SOGGA gives substitutional Cs on the K site in KLa2TaO6 in R3 (1 of 4 replaced) (remark: doubtful: it includes the strain energy of another functional's geometry) an energy of substitution of 0.47 eV.

HSE06+D3(BJ) gives substitutional Br on the Te site (site 2 of 5) in TiPt4Se5Te5 in P3m1 (1 of 15 replaced) an energy of substitution of 0.67 eV.

DFT-PBEsol gives substitutional As on the Ti site (next to 10 Pd and 4 Ti) in Ti3Pd5 in P4/mmm (1 of 12 replaced) an energy of substitution of 1.30 eV.

OFR2 predicts that substitutional Ba on the Sr site in SrSi2 (strontium disilicide) in R-3m (1 of 8 replaced) (remark: doubtful: it includes the strain energy of another functional's geometry) has an energy of substitution of 0.14 eV.